Simulation summary

Calculations on RbBr4 (space group P1) with r2SCAN+rVV10 yield a net moment of 0.00 μB per atom.
Calculations on InAsTe3 (space group R3m) with optB86b-vdW yield a net moment of 0.00 μB per atom.
Calculations on Pd3MgP2 (space group C2/m) with r2SCAN meta-GGA yield a net moment of 0.00 μB per atom.
With r2SCAN meta-GGA, we obtain for Sn4Pd15Fe (space group P4/mmm) (remark: the magnetic order is undecided) a net moment of 0.24 μB per atom.
With r2SCAN meta-GGA, we obtain for Ga2Co5Fe (space group I4/mmm) a net moment of 1.36 μB per atom.
With r2SCAN+rVV10, we obtain for VAgAs2S6 (space group P1) a net moment of 0.20 μB per atom.
With r2SCAN meta-GGA, we obtain for Ni7Fe2 (space group P-31m) a net moment of 1.19 μB per atom.
Calculations on Hg2AgYF8 (space group I4/mmm) with r2SCAN meta-GGA yield a net moment of 0.00 μB per atom.
With rev-vdW-DF2, we obtain for Br3Cl (space group P-1) a net moment of 0.00 μB per atom.
Calculations on β1-AlCu3 with r2SCAN meta-GGA yield a net moment of 0.00 μB per atom.
Calculations on Mn3Al2Ge (space group Cmmm) with r2SCAN meta-GGA yield a net moment of 0.00 μB per atom.
Calculations on ordered Ga0.5Al0.5P (space group P-4m2) with r2SCAN meta-GGA yield a net moment of 0.00 μB per atom.
With r2SCAN meta-GGA, we obtain for Ca2SBr2 (space group P-3m1) a net moment of 0.00 μB per atom.
With r2SCAN+rVV10, we obtain for In3CuP2S2 (space group P-4m2) a net moment of 0.00 μB per atom.
Calculations on CdMoZr2 (space group Fm-3m) with r2SCAN meta-GGA yield a net moment of 0.00 μB per atom.
Calculations on Co2LaGe2 (space group I4/mmm) with r2SCAN meta-GGA yield a net moment of 0.00 μB per atom.
Calculations on Sb10Se3 (space group R-3m) with r2SCAN+rVV10 yield a net moment of 0.00 μB per atom.
With r2SCAN+rVV10, we obtain for LaSb5O9 (space group Cm) a net moment of 0.00 μB per atom.
With r2SCAN meta-GGA, we obtain for IrY2Ge2 (space group C2/m) a net moment of 0.00 μB per atom.
Calculations on GdNi2Ga (space group Pmma) with r2SCAN meta-GGA (remark: the magnetic order is undecided) yield a net moment of 0.00 μB per atom.
With r2SCAN+rVV10, we obtain for K2ZnCr4O14·2H2O (space group P-1) a net moment of 0.00 μB per atom.
Calculations on RuV2N (space group P63/mmc) with r2SCAN meta-GGA yield a net moment of 0.00 μB per atom.
With r2SCAN+rVV10, we obtain for cubic CaCsCl3 a net moment of 0.00 μB per atom.
Calculations on TmCoIn5 (space group P4/mmm) with r2SCAN meta-GGA (remark: 4f moments left out) yield a net moment of 0.00 μB per atom.